According to r²SCAN+rVV10, the Al(110) surface carrying 17.8 adsorbed chlorine atoms per nm², with no termination before adsorption (surface unit cell of 0.90 nm²) (remark: a rebuilt layer, which a real surface needn't reach) has a number of severed backbonds in the slab cell of 26. According to r²SCAN+rVV10, initially bare Si0.5Ge0.5(100), with buckled dimers (p(2×2)), after adsorbing 4.9 Br per nm² (surface unit cell of 1.23 nm²) (remark: one random arrangement of the alloy) has a number of severed backbonds in the slab cell of 0.0. According to r²SCAN+rVV10, the Mo(100) surface carrying 20.2 adsorbed fluorine atoms per nm², with no termination before adsorption (surface unit cell of 0.79 nm²) (remark: a rebuilt layer, which a real surface needn't reach; r2SCAN+rVV10's magnetism here may be an artefact) has a number of severed backbonds in the slab cell of 6. At the r²SCAN+rVV10 level, the surface formed by adsorbing HBr on bare AlN(101̄0) at an areal density of 2.2 nm⁻² (surface unit cell of 0.93 nm²) shows a number of severed backbonds in the slab cell of 0.0. At the r²SCAN+rVV10 level, the Cu(100) surface carrying 7.9 adsorbed chlorine atoms per nm², with no termination before adsorption (surface unit cell of 1.01 nm²) shows a number of severed backbonds in the slab cell of 0.0. At the r²SCAN+rVV10 level, the Pd(111) surface carrying 11.4 adsorbed hydrogen atoms per nm², with no termination before adsorption (surface unit cell of 0.79 nm²) (remark: r2SCAN+rVV10's magnetism here may be an artefact) shows a number of severed backbonds in the slab cell of 0.0. At the r²SCAN+rVV10 level, initially bare α-MoO3(010), after replacing 5.4 O per nm² by 2 F each (1.29 nm² cell) (remark: a rebuilt layer, which a real surface needn't reach; the slab may be too thin) shows a number of severed backbonds in the slab cell of 2. At the r²SCAN+rVV10 level, initially bare Ru(0001), after adsorbing 4.0 Cl per nm² (0.76 nm² cell) shows a number of severed backbonds in the slab cell of 0.0.